compound & symmetry & case & functional & remark & result \\
\hline
spinel O$_{4}$SnZn$_{2}$ & Fd-3m & neutral Zn vacancy defect, 28-atom supercell, referenced to the pure elements & PBE+D3 & doubtful: it includes the strain energy of another functional's geometry & formation enthalpy 6.23 eV \\
O$_{2}$Zr & - & (100)-oriented film, thickness of about 9 Å, with substitution of the outermost Zr by Sn & DFT-PBEsol & - & electron affinity χ 5.11 eV \\
zinc-blende BiGa(110) surface & F-43m & 4.5 Å thick & vdW-DF-cx & - & electron affinity χ 3.57 eV \\
wurtzite AlP(11-20) surface & - & 7.7 Å thick & AM05 & - & electron affinity χ 3.90 eV \\
GePdPtSi & Pmc2$_{1}$ & neutral Ge vacancy defect, supercell of 32 atoms & DFT-r2SCAN & - & density of states N(E) averaged over approximately E$_{F}$ ± 0.4 eV 0.240 states/eV per atom \\
CO$_{2}$V$_{2}$ & I-4m2 & - & PBE+D3(BJ) & - & ΔH$_{f}$ -1.23 eV atom⁻¹ \\
AlCo$_{8}$Nb$_{3}$ & C2/m & - & DFT-r2SCAN & - & theoretical bandgap 0.00 eV \\
GeSi$_{5}$(100) surface & I-4m2 & 3.9 Å film with H-terminated surfaces & DFT-PBEsol & - & surface energy referenced to the bulk and molecular H$_{2}$ 0.193 J m-2 \\